[r²SCAN] CdSnO3 (C2/m), uniaxial ε_[010] = +2.4%, ε⊥ = 0: mean distance to the nearest neighbour = 2.059 Å, shortest distance from Sn to its first shell of neighbours = 1.990 Å, longest distance from Sn to its first shell of neighbours = 2.274 Å
[GGA-PBE] FeCo2NiB4 (Pm), ε_biax = -4.5% in the (100) plane, all other strains zero: mean distance to the nearest neighbour = 1.907 Å, shortest distance from Ni to its first shell of neighbours = 2.064 Å, longest distance from Ni to its first shell of neighbours = 2.097 Å
[r²SCAN] MgCd4ZnS6 (P3m1), ε_biax = +2.4% in the (10-10) plane, all other strains zero: mean distance to the nearest neighbour = 2.503 Å, shortest distance from Cd to its first shell of neighbours = 2.558 Å, longest distance from Cd to its first shell of neighbours = 2.597 Å
[GGA-PBEsol] Pd2Au3In2Ge3 (P2/m), at the lattice parameters of Pd2Au3In2Sn3: mean distance to the nearest neighbour = 2.667 Å, mean distance from the Ge site to its first shell of neighbours = 2.970 Å
[GGA-PBEsol] Ga3Al2InSb6 (Cm), +1.6% uniaxial strain along [100], other dimensions held: mean distance to the nearest neighbour = 2.837 Å, shortest distance from In to its first shell of neighbours = 2.989 Å, longest distance from In to its first shell of neighbours = 3.342 Å
[GGA-PBE] BaCuGaP2 (I-4m2), under +1.12% shear between [100] and [001]: mean distance to the nearest neighbour = 2.630 Å, shortest distance from Ga to its first shell of neighbours = 2.441 Å, longest distance from Ga to its first shell of neighbours = 2.483 Å
[GGA-PBE] orthorhombic perovskite BaTiO3, uniaxial ε_[100] = -2.4%, ε⊥ = 0: mean distance to the nearest neighbour = 2.058 Å, shortest distance from Ba to its first shell of neighbours = 2.773 Å, longest distance from Ba to its first shell of neighbours = 3.086 Å
[GGA-PBE] orthorhombic ZnGeN2 (Pna21), +2.4% biaxial strain in the (010) plane, other dimensions held: mean distance to the nearest neighbour = 1.943 Å, shortest distance from N to its first shell of neighbours = 1.893 Å, longest distance from N to its first shell of neighbours = 2.118 Å
[GGA-PBE] PbSnNSb (P3m1), at the lattice parameters of PbZrNSb: mean distance to the nearest neighbour = 2.434 Å, mean distance from the Sn site to its 3 nearest neighbours = 2.184 Å
[GGA-PBE] InN (F-43m), ε_biax = +3% in the (111) plane, all other strains zero: mean distance to the nearest neighbour = 2.208 Å, shortest distance from In to its first shell of neighbours = 2.208 Å, longest distance from In to its first shell of neighbours = 2.232 Å
[GGA-PBEsol] rock-salt HfC, ε_biax = +1% in the (001) plane, all other strains zero: mean distance to the nearest neighbour = 2.302 Å, shortest distance from Hf to its first shell of neighbours = 2.302 Å, longest distance from Hf to its first shell of neighbours = 2.325 Å
[GGA-PBEsol] Na2TaNbO6 (P4/mmm), under +3.38% shear between [001] and [100]: mean distance to the nearest neighbour = 2.124 Å, shortest distance from Ta to its first shell of neighbours = 1.973 Å, longest distance from Ta to its first shell of neighbours = 1.977 Å
[GGA-PBEsol] ordered Sn0.2Si0.8 (Cm), ε_biax = +2.4% in the (001) plane, all other strains zero: mean distance to the nearest neighbour = 2.421 Å, shortest distance from Sn to its first shell of neighbours = 2.549 Å, longest distance from Sn to its first shell of neighbours = 2.616 Å
[GGA-PBEsol] BiSbTe3, sheet, +3% biaxial strain in its plane: mean distance to the nearest neighbour = 3.048 Å, height between the outermost atoms = 7.227 Å, shortest distance from Bi to its first shell of neighbours = 3.073 Å, longest distance from Bi to its first shell of neighbours = 3.229 Å
[GGA-PBEsol] WSSe, two-dimensional (2D) nanosheet, uniaxial Δa/a0 = +1.5%, with a the shortest lattice vector: mean distance to the nearest neighbour = 2.439 Å, height between the outermost atoms = 3.228 Å, shortest distance from W to its first shell of neighbours = 2.401 Å, longest distance from W to its first shell of neighbours = 2.526 Å, transverse strain in the plane = -0.292 %
[GGA-PBEsol] Ti2S3O (Amm2), uniaxial ε_[010] = +1.6%, ε⊥ = 0: mean distance to the nearest neighbour = 2.170 Å, shortest distance from O to its first shell of neighbours = 1.928 Å, longest distance from O to its first shell of neighbours = 2.038 Å
[GGA-PBEsol] Pd5TlSe (P4/mmm), at the lattice parameters of Pd5CaSe: mean distance to the nearest neighbour = 2.624 Å, mean distance from the Tl site to its 12 nearest neighbours = 2.865 Å
[r²SCAN] NbMoO4 (C2/m), ε_biax = +2.4% in the (010) plane, all other strains zero: mean distance to the nearest neighbour = 1.989 Å, shortest distance from Nb to its first shell of neighbours = 1.984 Å, longest distance from Nb to its first shell of neighbours = 2.069 Å
[r²SCAN] Cd3SnS4 (R-3m), at the lattice parameters of Cd3GeS4: mean distance to the nearest neighbour = 2.739 Å, mean distance from the Sn site to its 3 nearest neighbours = 2.739 Å
[GGA-PBE] CaHfTa2O8 (P2), uniaxial ε_[001] = -2.4%, ε⊥ = 0: mean distance to the nearest neighbour = 1.973 Å, shortest distance from Ta to its first shell of neighbours = 1.890 Å, longest distance from Ta to its first shell of neighbours = 2.062 Å
[GGA-PBEsol] Ta2GeTe (Imm2), ε_biax = +3% in the (010) plane, all other strains zero: mean distance to the nearest neighbour = 2.696 Å, shortest distance from Ge to its first shell of neighbours = 2.635 Å, longest distance from Ge to its first shell of neighbours = 2.691 Å
[GGA-PBE] WMo3N4 (P-6m2), +3.38% shear strain between [11-20] and [1-100]: mean distance to the nearest neighbour = 2.151 Å, shortest distance from N to its first shell of neighbours = 2.127 Å, longest distance from N to its first shell of neighbours = 2.263 Å
[GGA-PBE] La2Ti2O7 pyrochlore, uniaxial ε_[110] = +3%, ε⊥ = 0: mean distance to the nearest neighbour = 2.088 Å, shortest distance from Ti to its first shell of neighbours = 2.000 Å, longest distance from Ti to its first shell of neighbours = 2.062 Å
[PBE+D3(BJ)] ordered GaSe0.5S0.5 (P-6m2), uniaxial ε_[11-20] = -2.4%, ε⊥ = 0: mean distance to the nearest neighbour = 2.403 Å, shortest distance from Ga to its first shell of neighbours = 2.363 Å, longest distance from Ga to its first shell of neighbours = 2.453 Å
[PBE+D3(BJ)] AlBNP (P-6m2), at the lattice parameters of AlBNAs: mean distance to the nearest neighbour = 1.878 Å, mean distance from the P site to its 3 nearest neighbours = 1.878 Å
[GGA-PBEsol] Hg3B2Ge3C2 (P-6m2), at the lattice parameters of Zn3B2Ge3C2: mean distance to the nearest neighbour = 2.057 Å, mean distance from the Hg site to its first shell of neighbours = 2.252 Å
[GGA-PBE] CuAl2 (Fm-3m), at the lattice parameters of AuAl2: mean distance to the nearest neighbour = 2.628 Å, mean distance from the Cu site to its 8 nearest neighbours = 2.628 Å
[r²SCAN] Ga3AlPAs3 (Cm), ε_biax = +2.4% in the (010) plane, all other strains zero: mean distance to the nearest neighbour = 2.447 Å, shortest distance from As to its first shell of neighbours = 2.465 Å, longest distance from As to its first shell of neighbours = 2.523 Å
[GGA-PBE] Ba2OI2 (Cmmm), uniaxial ε_[010] = +2%, ε⊥ = 0: mean distance to the nearest neighbour = 3.073 Å, shortest distance from Ba to its first shell of neighbours = 2.632 Å, longest distance from Ba to its first shell of neighbours = 2.632 Å
[GGA-PBE] WTe2, sheet: mean distance to the nearest neighbour = 2.755 Å, height between the outermost atoms = 4.179 Å, lattice constant a = 3.490 Å, lattice constant b = 6.313 Å, mean distance from the W site to its 8 nearest neighbours = 2.798 Å
[GGA-PBE] KO3Br (R3m), uniaxial ε_[1-100] = +2.4%, ε⊥ = 0: mean distance to the nearest neighbour = 1.930 Å, shortest distance from Br to its first shell of neighbours = 1.691 Å, longest distance from Br to its first shell of neighbours = 1.693 Å
[GGA-PBEsol] KLi3GeO4 (P-1), ε_biax = -1.5% in the (001) plane, all other strains zero: mean distance to the nearest neighbour = 1.915 Å, shortest distance from Ge to its first shell of neighbours = 1.765 Å, longest distance from Ge to its first shell of neighbours = 1.844 Å